compound & space group & case & functional & remark & result \\
\hline
β-Si$_3$N$_4$ & - & Ag atom occupying a Si lattice site, most stable configuration of each charge state & HSE06 hybrid DFT & the supercell may bias an open shell's anisotropy; not checked against measurements & change in charged-state formation energy at E$_F$ = VBM, q = -2, hydrostatic ΔV/V = -1.5% 347 meV; change in charged-state formation energy at E$_F$ = VBM, q = -2, hydrostatic ΔV/V = +1.5% -349 meV; ΔE$_{form}$ (-2% biaxial strain, (001) plane, q = -2, E$_F$ at VBM) 574 meV; ΔE$_{form}$ (+2% biaxial strain, (001) plane, q = -2, E$_F$ at VBM) -681 meV; change in defect formation energy at -1% strain under uniaxial stress along [100] for charge state -2, most favorable orientation, Fermi level at the VBM -7 meV; change in defect formation energy at +1% strain under uniaxial stress along [100] for charge state -2, most favorable orientation, Fermi level at the VBM -163 meV \\
amorphous SiO2 with 4.1 OH per nm² & - & band of the antisymmetric deformation of CH3 bonded to Si (4 modes per cell) at the reacting site after the step O-H* + SiMe3(NMe2) → O-SiMe2(NMe2)* + CH4, 1.5 nm² cell & r²SCAN+rVV10 & such values missed their lab check in r2SCAN+rVV10; one small patch, and a learned potential made the glass; noisy force constants; the product may have lower forms & lowest harmonic normal-mode frequency within the band 1432 cm⁻¹; ω$_{harm}$ (highest mode of the band) 1451 cm⁻¹; harmonic infrared absorption frequency for surface-normal polarisation 1448 cm⁻¹; ω$_{harm}$ (E ∥ surface) 1442 cm⁻¹ \\
ordered Si$_{0.5}$Ge$_{0.5}$ & F$\bar{4}$3m, No. 216 & struck Ge lattice atom, PKA bonded to 4 Si, 144-atom supercell, T = 0 K, recoil about 3° off [$\bar{1}$$\bar{1}$$\bar{1}$] and 3° from the direction to a bonded neighbor, impact parameter 0.1 Å with the Si atom 2.4 Å ahead & r²SCAN molecular dynamics & not checked against measurements; from the kinematics of one head-on collision with a free atom & minimum incident H ion energy to transfer the threshold displacement energy (any surviving defect) 211 eV; minimum incident He ion energy to transfer the threshold displacement energy (any surviving defect) 57.6 eV; minimum incident B ion energy to transfer the threshold displacement energy (any surviving defect) 25.3 eV; minimum incident F ion energy to transfer the threshold displacement energy (any surviving defect) 17.3 eV; minimum incident Ar ion energy to transfer the threshold displacement energy (any surviving defect) 12.4 eV; minimum incident As ion energy to transfer the threshold displacement energy (any surviving defect) 11.4 eV \\
Si & - & B–Al complex ($\mathrm{B_{Si}}$–$\mathrm{Al_{Si}}$), charge -1, spin 1/2, about C3v symmetry, nucleus: Si with 4 Si at 2.36 to 2.40 Å, 3.61 Å from the atom with the most spin, mean of 3 alike & HSE06 hybrid DFT & probably depends on the cell's size; the isotropic part lacks core polarization & eigenvalue of A(²⁹Si) closest to zero -14.7 MHz; intermediate-magnitude principal value of the ²⁹Si hyperfine tensor -15.1 MHz; ²⁹Si HF tensor principal value A$_{ii}$ (largest in magnitude) -35.5 MHz \\
monoclinic Ga$_2$O$_3$ & - & C atom occupying an O lattice site, most stable configuration of each charge state & DD-r²SCAN & not checked against measurements & charge-state transition level (4+/0) referenced to the VBM 2.91 eV; pressure coefficient of the (+4/0) charge transition level with respect to the valence band edge -6 meV/GPa; pressure coefficient of the (+4/0) transition level relative to the conduction band, as depth below the CBM 51 meV/GPa \\
Ru(0001) surface with adsorbed 1,3-cyclohexadiene & - & 1.02 nm² cell, chd: 1,3-cyclohexadiene & rev-vdW-DF2 & a forced packing, past saturation & φ (coverage 3.9 nm⁻²) 3.62 eV; mean atoms-in-molecules (Bader) net charge per adsorbate at 3.9 per square nanometre -0.44 e; φ (coverage 4.9 nm⁻²) 3.50 eV; mean atoms-in-molecules (Bader) net charge per adsorbate at 4.9 per square nanometre -0.43 e \\
zinc-blende InAs & F-43m & Ru on In's site & r²SCAN+rVV10 with HSE06 band edges & a further charge may be stable; this method missed its lab check & upper limit of the stable charge-state range 1 e; lowest stable charge state q 0.00 e \\
regular Hf-O bond near the interface of HfO2/nitrided SiO2 on Si(001) & - & 1.1 Å into the amorphous SiO2 from interface 2, the first interface of SiO2 with HfO2, total charge 0, reaction: Hf-O + H2O → Hf-OH + H-O & HSE06 hybrid DFT & one path at one site in one model; the end is hardly a minimum; not checked against measurements & E$_{FS}$ − E(site⁰) − E(H$_2$O, gas) 2.02 eV \\